Calculated properties

formula & symmetry & case & theory & remark & result \\
\hline
first TS of acid hydrolysis of the Si–O bond of Si(OH)F2–OSiH3 (SiO2 cluster model) with H3O⁺ in aqueous solution & - & 2 further explicit waters, etchant at 1 mol/L, associative path; at this point: Si-O forms & B3LYP-D4/C-PCM & - & silicon–oxygen separation along the bond to the leaving group 1.601 Å; imaginary frequency magnitude 140 cm-1; interatomic distance r(Si-O) for the developing bond 2.302 Å; angle θ between the incipient bond and the bond to the leaving group (LG) 83 deg \\
H-Ge(111) surface with each top Ge atom singly terminated & - & etch step (*Ge)GeHCl2 → *GeCl + GeHCl(g) (GeHCl leaving), cell area 1.25 nm² & r2SCAN+rVV10 & - & Δμ⊥ per cell (outward positive, post-step minus pre-step surface, any gas product gone) 0.09 e Å \\
reaction Hf(CH3O)(MeCp)(CH3)* → Hf(CH3O)(CH3)* + (MeCp)* on Hf/N-terminated HfN(100) & - & - & rev-vdW-DF2 & this method missed its lab check & activation barrier relative to the adsorbed reactant 1.49 eV \\
the reaction OCHCH2CO* + O* → OCCH2CO* + OH* on Ir(100) & - & - & optB88-vdW//rev-vdW-DF2 & the same calculation in rev-vdW-DF2 missed its lab check & Ea relative to separately adsorbed reactants 0.70 eV \\
amorphous indium gallium zinc oxide with an atomic ratio of In:Ga:Zn = 1:3:2 & - & O atom (bonded to 1 In and 2 Ga; 3.74 Å from the defect) (the lower in coupling of 2 such) at interstitial H (charge +1; as a hydroxyl; nearest metals Ga at 2.4 Å, In at 2.5 Å, In at 2.5 Å, Zn at 2.7 Å and Ga at 2.9 Å) & r2SCAN meta-GGA & such values missed their lab check; a learned potential made the glass & C_Q (e²qQ/h) of ¹⁷O 4.29 MHz; quadrupolar asymmetry parameter ηQ 0.67 \\
reaction Ru(C2H5)Cp(CO)2* + O* → Ru(cyclo[CCHCHCHCH])(C2H5)(CO)2* + OH* on Ru(0001) precovered with 7.5 O per nm² & - & supercell area of 1.59 nm² & harmonic transition-state theory on rev-vdW-DF2 & this method missed its lab check on clean surfaces' barriers; an adsorbed state may be short-lived; may be too fast, as any rise to the separated fragments isn't counted & log10 of the forward rate coefficient in s⁻¹ per surface site at 200 °C, for unit coverages of the reactants 5.0; log10 of the forward rate coefficient in s⁻¹ per surface site at 300 °C, for unit coverages of the reactants 6.3; log10 of the forward rate coefficient in s⁻¹ per surface site at 400 °C, for unit coverages of the reactants 7.2 \\
(0001)-oriented AlN with NH2 (θ = 0.75) and NH3 (θ = 0.25) preadsorbed on separate top Al atoms, plus HCl adsorbed at an areal density of 8.0 × 10¹⁴ cm⁻² & - & 1.00 nm² supercell & r2SCAN+rVV10 & the polar slab has an unscreened field & mean Bader charge (added Cl held by hydrogen bonds alone) -0.79 e \\
molecule of O2 occupying an interstice in an amorphous oxide of Ga and Zn in the atomic ratio 1:1 & - & relative to O2 in the gas phase, for EF at the conduction band minimum & HSE06 hybrid DFT & a learned potential made the glass; not checked against measurements, and a related check on crystals missed; without dispersion & standard deviation of the defect formation energy over void-adjacent sites (q = 0) 0.27 eV; standard deviation of the defect formation energy over void-adjacent sites (q = -1) 0.43 eV; standard deviation of the defect formation energy over void-adjacent sites (q = -2) 0.31 eV \\
Ge4Se3S & P-1 & Y on Ge's site, an ordered alloy, on the 2i site with 1 S + 2 Se neighbours at a mean 2.53 Å & r2SCAN+rVV10 & - & Y–S nearest-neighbour bond length for charge +1 2.77 Å; displacement of Y from the lattice site in charge state +1 0.50 Å \\
gaseous LaHEt2 & - & name: diethylhydridolanthanum & binary-encounter-Bethe (BEB) theory on G0W0 levels//ωB97X-D3(BJ) & not checked against measurements & electron-impact total ionization cross section (TICS) at 50 eV 19.8 Å²; electron-impact total ionization cross section (TICS) at 70 eV 20.2 Å²; electron-impact total ionization cross section (TICS) at 100 eV 19.1 Å²; electron-impact total ionization cross section (TICS) at 200 eV 14.6 Å²; electron-impact total ionization cross section (TICS) at 500 eV 8.29 Å²; electron-impact total ionization cross section (TICS) at 1000 eV 4.96 Å² \\
amorphous Ga-Zn oxide (Ga:Zn = 1:5) & - & O atom (bonded to 1 Ga and 2 Zn; 3.54 Å from the defect) at interstitial H (charge -1; as a hydroxyl; nearest metals Zn at 2.5 Å, Zn at 2.5 Å, Zn at 2.6 Å, Zn at 2.6 Å and Zn at 2.9 Å) & HSE06 on r2SCAN geometries & such values missed their lab check; a learned potential made the glass; it may ionize in a larger cell; metals trap two of the electrons, and in HSE06 such forms are almost never as stable as charge +1; includes a lasting rearrangement of the glass & C_Q (e²qQ/h) of ¹⁷O 5.57 MHz \\
HfB2 & P6/mmm, hexagonal & sodium interstitial defect & PBEsol on r2SCAN geometries & not checked against measurements; may not be converged with the cell's size & solution energy of Na relative to bulk Na 12.56 eV \\
wurtzite GaN & P63mc & Cd on Ga's site next to Zn on Ga's site, charge 0, spin 1, about C1 symmetry, nucleus: Ga with 4 N at 1.93 to 1.95 Å, 4.8 Å from the atom with the most spin & HSE06 hybrid DFT & the isotropic part lacks core polarization & Fermi contact term for ⁶⁹Ga -43.9 MHz; dipolar hyperfine coupling T(⁶⁹Ga) (A∥ = A_iso + 2T) 0.88 MHz \\
alpha-quartz SiO2 & - & complex of carbon incorporated on the silicon sublattice and a lithium interstitial defect, ground-state structure at each charge state q & HSE06 hybrid DFT & not checked against measurements & (1−/0) defect level above the top of the valence band 5.70 eV; pressure coefficient of the (0/-1) charge transition level with respect to the valence band edge 120 meV/GPa; pressure coefficient of the depth of the (0/-1) charge transition level below the conduction band edge -15 meV/GPa \\
rhombohedral LaAlO3 & R-3c, rhombohedral & vanadium incorporated on the aluminum sublattice & HSE06 hybrid DFT & - & V–O nearest-neighbour bond length for charge -1 2.03 Å; displacement of V from the lattice site in charge state -1 0.00 Å \\
substitutional B at the Si site near the interface between SiO2 and the polar faces of 4H-SiC & - & 1.5 Å into the amorphous SiO2 from interface 2, the C face, (000-1), of 4H-SiC against SiO2, at a site bonded to 1 C + 3 O & HSE06 hybrid DFT & one site in one model & total spin magnetisation in charge state +1 0.00 μB; shortest bond length of the B atom, to O, charge state +1 1.331 Å; net atomic charge on the B atom from IAO population analysis, charge state +1 0.71 e \\